| crystal | system | method | result |
|---|---|---|---|
| an isolated pair of neutral Li and In atoms | lowest electronic state found, spin-unrestricted | scalar-relativistic r2SCAN | total spin squared ⟨S²⟩ at an interatomic distance of 0.35 Å 2.02; total spin squared ⟨S²⟩ at an interatomic distance of 0.4 Å 2.02; total spin squared ⟨S²⟩ at an interatomic distance of 0.45 Å 2.01; total spin squared ⟨S²⟩ at an interatomic distance of 0.5 Å 2.01; total spin squared ⟨S²⟩ at an interatomic distance of 0.6 Å 2.01; total spin squared ⟨S²⟩ at an interatomic distance of 0.7 Å 2.01 |
| isolated neutral C–I diatomic system | lowest-lying state found, unrestricted orbitals | scalar-relativistic r2SCAN | total spin squared ⟨S²⟩ at an interatomic distance of 1.8 Å 0.76; total spin squared ⟨S²⟩ at an interatomic distance of 2 Å 0.76 |
| isolated neutral Ni–Tl diatomic system | lowest-lying state found, unrestricted orbitals | scalar-relativistic r2SCAN | total spin squared ⟨S²⟩ at an interatomic distance of 0.8 Å 0.76; total spin squared ⟨S²⟩ at an interatomic distance of 0.9 Å 3.76; total spin squared ⟨S²⟩ at an interatomic distance of 1 Å 3.76; total spin squared ⟨S²⟩ at an interatomic distance of 1.1 Å 3.77; total spin squared ⟨S²⟩ at an interatomic distance of 1.2 Å 0.76; total spin squared ⟨S²⟩ at an interatomic distance of 1.3 Å 0.79 |
| an isolated pair of neutral O and Tc atoms | lowest electronic state found, spin-unrestricted | scalar-relativistic r2SCAN | total spin squared ⟨S²⟩ at an interatomic distance of 1 Å 0.75; total spin squared ⟨S²⟩ at an interatomic distance of 1.1 Å 0.75; total spin squared ⟨S²⟩ at an interatomic distance of 1.2 Å 0.75; total spin squared ⟨S²⟩ at an interatomic distance of 1.3 Å 0.75; total spin squared ⟨S²⟩ at an interatomic distance of 1.4 Å 0.76; total spin squared ⟨S²⟩ at an interatomic distance of 1.5 Å 8.76 |
| isolated neutral Ga–Br diatomic system | lowest-lying state found, unrestricted orbitals | scalar-relativistic r2SCAN | total spin squared ⟨S²⟩ at an interatomic distance of 2 Å 0.00 |
| isolated neutral H–P diatomic system | lowest-lying state found, unrestricted orbitals | scalar-relativistic r2SCAN | total spin squared ⟨S²⟩ at an interatomic distance of 0.05 Å 2.01; total spin squared ⟨S²⟩ at an interatomic distance of 0.07 Å 2.01; total spin squared ⟨S²⟩ at an interatomic distance of 0.1 Å 2.01; total spin squared ⟨S²⟩ at an interatomic distance of 0.125 Å 2.01; total spin squared ⟨S²⟩ at an interatomic distance of 0.15 Å 2.01; total spin squared ⟨S²⟩ at an interatomic distance of 0.2 Å 2.01 |
| an isolated pair of neutral Cr and Rh atoms | lowest electronic state found, spin-unrestricted | scalar-relativistic r2SCAN | total spin squared ⟨S²⟩ at an interatomic distance of 0.6 Å 3.80; total spin squared ⟨S²⟩ at an interatomic distance of 0.7 Å 3.78; total spin squared ⟨S²⟩ at an interatomic distance of 0.8 Å 3.80; total spin squared ⟨S²⟩ at an interatomic distance of 0.9 Å 3.82; total spin squared ⟨S²⟩ at an interatomic distance of 1 Å 3.79; total spin squared ⟨S²⟩ at an interatomic distance of 1.1 Å 3.83 |
| isolated neutral Mo–Pd diatomic system | lowest-lying state found, unrestricted orbitals | scalar-relativistic r2SCAN | total spin squared ⟨S²⟩ at an interatomic distance of 1.3 Å 2.01; total spin squared ⟨S²⟩ at an interatomic distance of 1.4 Å 2.01; total spin squared ⟨S²⟩ at an interatomic distance of 1.5 Å 2.01; total spin squared ⟨S²⟩ at an interatomic distance of 1.6 Å 6.02; total spin squared ⟨S²⟩ at an interatomic distance of 1.8 Å 6.16; total spin squared ⟨S²⟩ at an interatomic distance of 2 Å 6.26 |
| isolated neutral He–Te diatomic system | lowest-lying state found, unrestricted orbitals | scalar-relativistic r2SCAN | total spin squared ⟨S²⟩ at an interatomic distance of 2.4 Å 2.01; total spin squared ⟨S²⟩ at an interatomic distance of 2.6 Å 2.01; total spin squared ⟨S²⟩ at an interatomic distance of 2.8 Å 2.01; total spin squared ⟨S²⟩ at an interatomic distance of 3 Å 2.01 |
| isolated neutral O–Ta diatomic system | lowest-lying state found, unrestricted orbitals | scalar-relativistic r2SCAN | total spin squared ⟨S²⟩ at an interatomic distance of 1.1 Å 1.43; total spin squared ⟨S²⟩ at an interatomic distance of 1.2 Å 1.28; total spin squared ⟨S²⟩ at an interatomic distance of 1.3 Å 1.21; total spin squared ⟨S²⟩ at an interatomic distance of 1.4 Å 1.20; total spin squared ⟨S²⟩ at an interatomic distance of 1.5 Å 1.22 |
| an isolated pair of neutral F and Fe atoms | lowest electronic state found, spin-unrestricted | scalar-relativistic r2SCAN | total spin squared ⟨S²⟩ at an interatomic distance of 1.5 Å 4.06 |
| an isolated pair of neutral V and Lu atoms | lowest electronic state found, spin-unrestricted | scalar-relativistic r2SCAN | total spin squared ⟨S²⟩ at an interatomic distance of 2.2 Å 12.04 |
| an isolated pair of neutral Sc and Te atoms | lowest electronic state found, spin-unrestricted | scalar-relativistic r2SCAN | total spin squared ⟨S²⟩ at an interatomic distance of 0.6 Å 0.76; total spin squared ⟨S²⟩ at an interatomic distance of 0.7 Å 0.76; total spin squared ⟨S²⟩ at an interatomic distance of 0.8 Å 0.76; total spin squared ⟨S²⟩ at an interatomic distance of 0.9 Å 0.75; total spin squared ⟨S²⟩ at an interatomic distance of 1 Å 0.75; total spin squared ⟨S²⟩ at an interatomic distance of 1.1 Å 3.76 |
| isolated neutral K–Ba diatomic system | lowest-lying state found, unrestricted orbitals | scalar-relativistic r2SCAN | total spin squared ⟨S²⟩ at an interatomic distance of 3.25 Å 1.02; total spin squared ⟨S²⟩ at an interatomic distance of 3.5 Å 1.03; total spin squared ⟨S²⟩ at an interatomic distance of 3.75 Å 0.81 |
| an isolated pair of neutral Na and Se atoms | lowest electronic state found, spin-unrestricted | scalar-relativistic r2SCAN | total spin squared ⟨S²⟩ at an interatomic distance of 0.2 Å 3.75; total spin squared ⟨S²⟩ at an interatomic distance of 0.25 Å 0.75; total spin squared ⟨S²⟩ at an interatomic distance of 0.3 Å 0.75; total spin squared ⟨S²⟩ at an interatomic distance of 0.35 Å 0.75; total spin squared ⟨S²⟩ at an interatomic distance of 0.4 Å 0.76; total spin squared ⟨S²⟩ at an interatomic distance of 0.45 Å 0.76 |
| isolated neutral Sr–Ba diatomic system | lowest-lying state found, unrestricted orbitals | scalar-relativistic r2SCAN | total spin squared ⟨S²⟩ at an interatomic distance of 3.75 Å 1.21 |
| isolated neutral Nb–Nb diatomic system | lowest-lying state found, unrestricted orbitals | scalar-relativistic r2SCAN | total spin squared ⟨S²⟩ at an interatomic distance of 1.3 Å 0.00; total spin squared ⟨S²⟩ at an interatomic distance of 1.4 Å 0.00; total spin squared ⟨S²⟩ at an interatomic distance of 1.5 Å 0.00; total spin squared ⟨S²⟩ at an interatomic distance of 1.6 Å 0.00; total spin squared ⟨S²⟩ at an interatomic distance of 1.8 Å 2.00; total spin squared ⟨S²⟩ at an interatomic distance of 2 Å 1.19 |
| isolated neutral Be–Kr diatomic system | lowest-lying state found, unrestricted orbitals | scalar-relativistic r2SCAN | total spin squared ⟨S²⟩ at an interatomic distance of 2.4 Å 0.00; total spin squared ⟨S²⟩ at an interatomic distance of 2.6 Å 0.00; total spin squared ⟨S²⟩ at an interatomic distance of 2.8 Å 0.00; total spin squared ⟨S²⟩ at an interatomic distance of 3 Å 0.00; total spin squared ⟨S²⟩ at an interatomic distance of 3.25 Å 0.00; total spin squared ⟨S²⟩ at an interatomic distance of 3.5 Å 0.00 |
| isolated neutral Ga–Nb diatomic system | lowest-lying state found, unrestricted orbitals | scalar-relativistic r2SCAN | total spin squared ⟨S²⟩ at an interatomic distance of 0.3 Å 0.00; total spin squared ⟨S²⟩ at an interatomic distance of 0.35 Å 0.00; total spin squared ⟨S²⟩ at an interatomic distance of 0.4 Å 0.00; total spin squared ⟨S²⟩ at an interatomic distance of 0.45 Å 0.00; total spin squared ⟨S²⟩ at an interatomic distance of 0.5 Å 0.00; total spin squared ⟨S²⟩ at an interatomic distance of 0.6 Å 2.01 |
| an isolated pair of neutral Kr and Tc atoms | lowest electronic state found, spin-unrestricted | scalar-relativistic r2SCAN | total spin squared ⟨S²⟩ at an interatomic distance of 2.2 Å 8.77; total spin squared ⟨S²⟩ at an interatomic distance of 2.4 Å 8.77; total spin squared ⟨S²⟩ at an interatomic distance of 2.6 Å 8.77; total spin squared ⟨S²⟩ at an interatomic distance of 2.8 Å 8.76; total spin squared ⟨S²⟩ at an interatomic distance of 3 Å 8.76 |
| an isolated pair of neutral Br and Te atoms | lowest electronic state found, spin-unrestricted | scalar-relativistic r2SCAN | total spin squared ⟨S²⟩ at an interatomic distance of 0.7 Å 3.76; total spin squared ⟨S²⟩ at an interatomic distance of 0.8 Å 0.76; total spin squared ⟨S²⟩ at an interatomic distance of 0.9 Å 0.76; total spin squared ⟨S²⟩ at an interatomic distance of 1 Å 0.76; total spin squared ⟨S²⟩ at an interatomic distance of 1.1 Å 0.76; total spin squared ⟨S²⟩ at an interatomic distance of 1.2 Å 0.76 |
| isolated neutral O–Cr diatomic system | lowest-lying state found, unrestricted orbitals | scalar-relativistic r2SCAN | total spin squared ⟨S²⟩ at an interatomic distance of 0.125 Å 2.00; total spin squared ⟨S²⟩ at an interatomic distance of 0.15 Å 2.00; total spin squared ⟨S²⟩ at an interatomic distance of 0.2 Å 0.00; total spin squared ⟨S²⟩ at an interatomic distance of 0.25 Å 0.00; total spin squared ⟨S²⟩ at an interatomic distance of 0.3 Å 0.00; total spin squared ⟨S²⟩ at an interatomic distance of 0.35 Å 0.00 |
| an isolated pair of neutral Li and Rh atoms | lowest electronic state found, spin-unrestricted | scalar-relativistic r2SCAN | total spin squared ⟨S²⟩ at an interatomic distance of 0.35 Å 0.00; total spin squared ⟨S²⟩ at an interatomic distance of 0.4 Å 0.00; total spin squared ⟨S²⟩ at an interatomic distance of 0.45 Å 0.00; total spin squared ⟨S²⟩ at an interatomic distance of 0.5 Å 0.00; total spin squared ⟨S²⟩ at an interatomic distance of 0.6 Å 0.00; total spin squared ⟨S²⟩ at an interatomic distance of 0.7 Å 0.00 |
| isolated neutral Si–Cr diatomic system | lowest-lying state found, unrestricted orbitals | scalar-relativistic r2SCAN | total spin squared ⟨S²⟩ at an interatomic distance of 0.45 Å 0.00; total spin squared ⟨S²⟩ at an interatomic distance of 0.5 Å 0.00; total spin squared ⟨S²⟩ at an interatomic distance of 0.6 Å 0.00; total spin squared ⟨S²⟩ at an interatomic distance of 0.7 Å 1.11; total spin squared ⟨S²⟩ at an interatomic distance of 0.8 Å 0.92; total spin squared ⟨S²⟩ at an interatomic distance of 0.9 Å 2.01 |